| Crystal | Symmetry | System | Theory | Remark | Result |
|---|---|---|---|---|---|
| α-cristobalite SiO2(101) with 4.9 single silanols per nm² | - | C atom (in C8H23HfN4; bonded to 2 H, N and C; one of 2 alike) of the adsorbed product of the step O-Hf(NEtMe)3* + Me2NNH2 → O-Hf(NEtMe)2(NHNMe2)* + HNEtMe (earlier: Hf(NEtMe)4 binds at O-H and loses NEtMe as HNEtMe), coverage 0.61 per nm² | PBEsol ΔSCF on r2SCAN+rVV10 geometries | not checked against measurements; the product may have lower forms | C 1s XPS peak shift in binding energy, referenced to C with bonds to 2 H, N and C in Hf(NEtMe)4 vapour -0.33 eV |
| a-Si:H with 10 at.% H (H₁₂Si₁₀₈ model) | - | reaction Si-Si + HF → Si-F + H-Si of one molecule with one Si-Si bond, at one representative 2.37 Å bond, attacked Si coordinated to 4 Si, leaving Si coordinated to 4 Si at 90°, 96° and 116° to that bond | r2SCAN+rVV10 | this method missed its lab check on reaction energies; a learned potential made the glass; some cells of the glass have a lower form | reaction free energy ΔG (T = 25 °C, p = 1 bar for each gas) -0.04 eV; reaction free energy ΔG (T = 400 °C, p = 1 bar for each gas) 0.52 eV; reaction free energy ΔG (T = 900 °C, p = 1 bar for each gas) 1.25 eV |
| tetragonal CaZn₂Si₂ | I4/mmm | r2SCAN-optimized geometry | DFT (r2SCAN) | - | resistivity–mean free path product for transport along a, constant-λ approximation 23.9 ×10⁻¹⁶ Ω m²; ρλ along the c axis at constant λ 32.9 ×10⁻¹⁶ Ω m²; constant-mean-free-path ρλ (harmonic mean over the three principal axes) 26.3 ×10⁻¹⁶ Ω m² |
| the gas-phase dissociative ionization e⁻ + TaO(OMe) → Ta(OMe)⁺ + O + 2 e⁻ | - | - | r2SCAN-D4//ωB97X-D3(BJ) | not checked against measurements; a ground state's spin is unsure | thermodynamic energy threshold E_thr at 0 K 14.72 eV |
| Cl-terminated Si(100)-(2×1) (one Cl per dimer atom) | - | C atom (in C2H6Ga; bonded to 3 H and Ga; one of 2 alike) of reacted GaMe3 (split into C2H6ClGa (with Cl from the slab, with no bond to the surface) and CH3 (on Si)), surface coverage 0.85 nm⁻² | r2SCAN ΔSCF on r2SCAN+rVV10 geometries | not checked against measurements; other products may be lower | E_B(C 1s) − E_B(C 1s, C bonded to 3 H and Ga in gas-phase GaMe3) -0.38 eV; initial-state part of the C 1s shift (relative to C bonded to 3 H and Ga in gaseous GaMe3) 0.83 eV; final-state (screening) part of the C 1s shift (relative to C bonded to 3 H and Ga in gaseous GaMe3) -1.21 eV |
| wurtzite AlN doped with 4.17% Gd on the cation sites | - | unstressed single-domain crystal, disorder represented by a single Al₄₆Gd₂N₄₈ quasirandom cell | DFT (PBEsol) | not checked against measurements | elastic tensor component C11 353 GPa; elastic tensor component C12 134 GPa; elastic tensor component C13 110 GPa; elastic tensor component C33 329 GPa; elastic tensor component C44 103 GPa |
| bare Pnma-NiSi(010) (shortest cell edge along b) | - | reacted N2H4 (split into 2 × NH2 (on Si)), surface coverage 0.89 nm⁻² | r2SCAN on r2SCAN+rVV10 geometries | the thin slab distorts; the surface is metastable, as it has a lower form; other products may be lower | work function with the adsorbate present 4.15 eV |
| Ti(C2H4)CpCl2 adsorbed on Al-terminated Al3Ti(110) | - | - | r2SCAN+rVV10//rev-vdW-DF2 | the same calculation in rev-vdW-DF2 missed its lab check; some starts fell apart, so it may be short-lived | E_f (vs. Ti(s), CH₄(g), HCl(g), H₂(g)) 3.90 eV |
| CO adsorbed on the Al/Sc termination of Al₃Sc(111) | - | - | rev-vdW-DF2 | this method missed its lab check; some starts fell apart, so it may be short-lived | ΔE_ads (negative for stable adsorption) -1.16 eV; ΔE_form with CH₄, H₂O and H₂ gases as the energy reference 1.59 eV |
| the reaction MoO2Cl2* → MoO2Cl* + Cl* on Mo(110) precovered with 5.3 Cl per nm² | - | 1.12 nm² cell | harmonic transition-state theory on optB88-vdW//rev-vdW-DF2 | the same calculation in rev-vdW-DF2 missed its lab check on clean surfaces' barriers; the layer rearranges into a higher form than its reference, and a lower one may exist; may be too fast, as any rise to the separated fragments isn't counted | log10(reaction probability per collision from the gas) at 300 °C, site blocking by the layer ignored 0.0 |
| low-density non-crystalline InGaZnO₄ (mass density 5.53 g/cm³) | - | In atom (bonded to 5 O; to 6 O without the defect; 3.69 Å from the defect) at interstitial H (charge -1; as H on metal; nearest metals Zn at 1.7 Å, Ga at 1.8 Å, Zn at 2.2 Å, Ga at 2.9 Å and Ga at 3.1 Å) | LAK on r2SCAN geometries | such values missed their lab check, which had only other elements; a learned potential made the glass; usually not the lowest form at this charge | indium-115 quadrupolar coupling C_Q -165 MHz |
| amorphous Si₂₈B₆P₄O₇₅ (BPSG, 3 B : 2 P : 14 Si) | - | one Cl2 molecule, at one cell's bottleneck, in a ring of 5 Si, 1 B, 1 P and 7 O atoms, centred 2.19 Å from the nearest atom of the undisturbed glass, closest contact Cl to B 2.56 Å | transition-state theory on r2SCAN+rVV10 | not checked against measurements; the glass is a bond-switching model; may hold only below about 10^5 Pa; uncertain by an order of magnitude or more; a real film may be far more permeable | decimal logarithm of the permeability P (mol m⁻¹ s⁻¹ Pa⁻¹) of that simulation cell in the dilute-gas limit at 25 °C -37.1 |
| amorphous indium gallium zinc oxide with an atomic ratio of In:Ga:Zn = 1:1:2 | - | H atom (of a hydroxyl; nearest O at 0.984 and 1.85 Å; its O has Ga at 1.85 Å (which has 4 O), In at 2.36 Å (4 O), In at 2.44 Å (5 O)) at interstitial H (charge -1; as a hydroxyl; nearest metals Ga at 2.4 Å, In at 2.7 Å, In at 2.8 Å, Zn at 3.0 Å and In at 3.0 Å) | HSE06 on r2SCAN geometries | such values missed their lab check, which had only other elements; a learned potential made the glass; it may ionize in a larger cell; metals trap two of the electrons, and in HSE06 such forms are almost never as stable as charge +1; includes a lasting rearrangement of the glass | ²H QCC (C_Q) 0.241 MHz; electric-field-gradient (EFG) asymmetry η 0.08 |
| gas-phase electron-impact dissociative ionization e + Ta(SH)₄ → Ta(SH)₃⁺ + SH + 2e | - | - | CCSD(T)//ωB97X-D3(BJ) | not checked against measurements | thermodynamic energy threshold E_thr at 0 K 10.72 eV |
| Σ7 (111) twist grain boundary in fcc Ag | - | - | RPBE | the same calculation in r2SCAN missed its lab check; sensitive to the k-points | GB energy 0.172 J m-2 |
| baddeleyite-type hafnia | - | substitutional W on the Hf site (W_{Hf}), charge -1, spin 3/2, about C1 symmetry, nucleus: Hf with 7 O at 2.04 to 2.24 Å, 3.41 Å from the atom with the most spin | hybrid DFT (HSE06) | hardly checked against measurements for such a metal; the isotropic part lacks core polarization | Hf-177 isotropic HFCC 4.73 MHz; axial part (A∥ − A_iso)/2 of the ¹⁷⁷Hf hyperfine tensor 0.13 MHz |
| near-interface Si dangling bond with three O neighbours in SiO₂/Si(001) (model 2) | - | 2.6 Å into the amorphous SiO2 from interface 1, total charge 0, reaction: Si• + HF → Si-F + H | hybrid DFT (HSE06) | one path at one site in one model; the released atom ends up bonded, not free; may include a change elsewhere in the stack; not checked against measurements | ΔE_TS vs. DB⁰ + HF(g) 0.73 eV; reaction energy at infinite separation of reactants and products -1.02 eV |
| cubic iron | Im3̄m | carbon interstitial at an edge dislocation with Burgers vector b = 1/2⟨111⟩, Burgers vector b = 1/2⟨111⟩, ξ = ⟨112⟩, glide on (110), linear defect density of 1 per 7.0 Å | RPBE | functionals differ widely in iron | Hirshfeld moment on the C atom at the dislocation core 0.10 μB |
| CH on Si-terminated HfSi(210) (b < c < a setting) | - | - | rev-vdW-DF2 | - | adsorbate net charge from Bader charge analysis -1.54 e; work function shift on adsorption at 1 adsorbate per 1.07 nm² 0.01 eV; largest harmonic frequency of the adsorbed species 3000 cm^-1 |
| bare (110) face of RuAl | - | C atom (bonded to 3 H and In, and to Ru of the surface; one of 2 alike) of intact adsorbed InMe3, surface coverage 1.00 nm⁻² | PBEsol ΔSCF on r2SCAN+rVV10 geometries | not checked against measurements; at best metastable, as a reacted form is lower | C 1s XPS chemical shift vs. gas-phase In(CH3)3 (C bonded to 3 H and In) after adding the surface's pre-adsorption work function -1.21 eV |
| hexagonal tungsten carbide | P6̄m2 | isolated 1.26 nm thick (101̄0) slab, asymmetric slab of 10 atomic layers, C-terminated top surface | DFT (r2SCAN) | this method missed its lab check on elements' work functions; magnetic here, unlike the bulk, perhaps spuriously | average work function of the top and bottom surfaces 5.38 eV |
| Cu in place of one Rh atom 0.5 Å below the Si-terminated MnP-type RhSi(011) surface | - | axes b < a < c | rev-vdW-DF2 | - | h_Cu above the clean-surface top atomic plane -0.53 angstrom; displacement Δr of Cu from its nominal lattice site 0.06 angstrom; distance from the copper atom to its nearest silicon neighbor 2.36 angstrom; distance from the copper atom to its nearest rhodium neighbor 2.75 angstrom; q_Bader(Cu) -0.06 e; largest shift in a host atom's position 0.14 angstrom |
| Cl on the Cu sublattice at the Σ5 (310)[001] symmetric tilt GB of θ-phase CuAl₂ | - | area per solute atom of 0.91 nm² | DFT (r2SCAN) | not checked against measurements; the solute relaxes over 1 Å off that site | energy of the solute at its most stable segregation site minus that on a substitutional site in bulk CuAl₂ -0.62 eV |
| splitting of a free RhOI₂ molecule into neutral RhI₂ and O fragments | - | - | ωB97M-V//ωB97X-D3(BJ) | not checked against measurements; unsure, as CCSD(T) disagrees; a ground state's spin is unsure | bond strength (BDE, 0 K) 3.31 eV |
| fragmentation of surface-bound MoO(NH₃) into surface-bound MoO and NH₃ on the (001) face of beta-Mo₂N terminated by molybdenum and nitrogen | - | - | rev-vdW-DF2 | this method puts whole depositions too far uphill; the program warned about an electronic state | energy change of the surface reaction, each species adsorbed on its own 0.16 eV |
| the gas-phase dissociative electron attachment e⁻ + GeClBr2 → GeBr2⁻ + Cl | - | - | CCSD(T)//ωB97X-D3(BJ) | not checked against measurements | thermodynamic energy threshold E_thr at 0 K 0.34 eV |
| zinc-blende gallium phosphide | - | O–vacancy complex (O_{P}–V_{Ga}), lowest-energy structure taken separately for each charge | hybrid DFT (HSE06) | not checked against measurements | relaxation volume ΔV_rel of the -2 charge state, Fermi energy at the valence band edge -24.5 Å^3; defect relaxation volume in charge state -2 at E_F = E_CBM -18.2 Å^3; sensitivity of the defect formation energy to biaxial tensile strain in the (001) plane, charge state -2, electron chemical potential at the VBM 153 meV/%; lowest slope of formation energy vs. tensile strain among defect orientations, uniaxial stress along [110], charge -2, Fermi level at the valence band maximum 48 meV/%; maximum strain derivative of the defect formation energy over orientations, uniaxial tension along [110], charge state -2, Fermi level at the VBM 102 meV/% |
| Al₂SiO₅/GaN(0001) | - | model's only O atom bonded to two Si and one Al in the amorphous Al2SiO5 in a stack | PBEsol on HSE06 geometries | atoms' shifts narrowly missed their lab check; one small model of the interface | initial-state O 1s BE shift vs. the mean BE inside a-Al₂SiO₅ 0.02 eV |
| wurtzite GaN | P63mc | vacancy of Ga next to interstitial H, net spin 1 μB at charge -1 and 0 μB at charge -2 | hybrid DFT (HSE06) | such energies were too low in their lab check | vertical PL energy, conduction band electron captured by the defect at q = -1 0.81 eV; vertical defect-to-conduction-band transition energy, initial charge -2 2.02 eV; vertical luminescence energy for valence-band hole capture, initial defect charge -2 1.19 eV; vertical absorption energy for exciting a valence band electron to the defect at charge -1 2.40 eV |
| a shorted capacitor of polar (Pca21) Hf0.5Zr0.5O2 (001) between Ti-ended TiN(111) electrodes | - | 8 cation planes thick, ordered alloy, rock-salt TiN strained to fit the film, abrupt single-domain model, polarization counted from cubic fluorite, with 1/2 O removed for each outermost cation at its top interface, polarized toward the top interface | LDA on r2SCAN+rVV10 geometries | not checked against measurements; the film became distorted at an interface; the reference film became distorted at an interface; includes any change in the interface's reconstruction | formation energy of the O-deficient interface from the stoichiometric one, referenced to O₂ at 0 K without correction 5.80 eV per O removed |
| threefold-coordinated C atom (Si_3≡C•) near the interface of SiO₂ on polar 4H-SiC faces | - | 0.8 Å into the 4H-SiC from interface 2, the C face, (000-1), of 4H-SiC against SiO2, total charge 0, reaction: C• + H2O → C-OH + H | HISS | one path at one site in one model; the released atom ends up bonded, not free; an end point may not be fully relaxed; not checked against measurements | reverse barrier 1.06 eV |
| cyclo-CH(CH₂CH₃)CH₂CH₂CH₂CH₂ adsorbed on the Al/Ni-terminated NiAl(110) surface | - | - | detailed balance with unit sticking on rev-vdW-DF2 | this method missed its lab check on binding energies | log10 k_des(200 °C) in s⁻¹ 11.1; log10 k_des(300 °C) in s⁻¹ 12.0; log10 k_des(400 °C) in s⁻¹ 12.6 |